Calculated properties

BeTeO4 (space group I-4, no. 82), Be-site Au (Au(Be)), 1 in 5 by r²SCAN → substitution energy E_sub 7.35 eV
silver tetrafluoroaurate (space group Fmmm, no. 69), Ag-site K (K(Ag)), 1 in 4 by SevenNet-l3i5 (machine-learned potential) → substitution energy E_sub -3.95 eV